Calculated properties

Mg at the symmetric tilt GB in hcp Ru with boundary plane (11-24) and tilt axis [1-100], with 1.55 solute atoms per square nanometre by RPBE (remark: the same calculation in r2SCAN missed its lab check) -> solute segregation energy from its most stable site in bulk Ru to the most favourable segregation site (negative for exothermic segregation) -1.01 eV